{"formula": "diamond cubic Si", "sg": "Fd-3m", "case": "complex formed by Ge on a lattice site and Zn on a lattice site, charge +1, spin 3/2, about C3v symmetry, nucleus: Si with 3 Si at 2.34 Å and 1 Zn at 2.44 Å, 2.44 Å from the atom with the most spin, mean of 3 alike", "xc": "PBEsol on HSE06 geometries", "remark": "the ground state is unsure; probably depends on the cell's size; sensitive to the k-mesh", "spin-up minus spin-down electron count in the atom's Voronoi cell [electrons]": 0.167}
{"formula": "α-quartz SiO2", "sg": "P3221", "case": "Al on Si's site next to C on Si's site, charge +1, spin 1, about C1 symmetry, nucleus: Si with 4 O at 1.59 to 1.68 Å, 4.41 Å from the atom with the most spin", "xc": "PBEsol on HSE06 geometries", "spin-up minus spin-down electron count in the atom's Voronoi cell [electrons]": -0.006}
{"formula": "monoclinic HfO2", "case": "Ru interstitial, charge +2, spin 1, about Ci symmetry, nucleus: Hf with 7 O at 2.05 to 2.24 Å and 1 Ru at 2.56 Å, 2.56 Å from the atom with the most spin, mean of 2 alike", "xc": "r2SCAN on HSE06 geometries", "remark": "the ground state is unsure", "spin-up minus spin-down electron count in the atom's Voronoi cell [electrons]": -0.011}
{"formula": "4H-CSi", "sg": "P6_3mc", "case": "Mg replacing Si, 4H polytype, charge +1, spin 3/2, on the quasi-cubic site of Si, about C3v symmetry, nucleus: Si with 4 C at 1.88 to 1.89 Å, 2.93 Å from the atom with the most spin", "xc": "PBEsol on HSE06 geometries", "spin-up minus spin-down electron count in the atom's Voronoi cell [electrons]": -0.001}
{"formula": "β-Si3N4", "sg": "P63/m", "case": "Al on Si's site, charge 0, spin 1/2, about Cs symmetry, nucleus: Si with 4 N at 1.69 to 1.76 Å, 3.45 Å from the atom with the most spin, mean of 2 alike", "xc": "r2SCAN on HSE06 geometries", "spin-up minus spin-down electron count in the atom's Voronoi cell [electrons]": 0.000}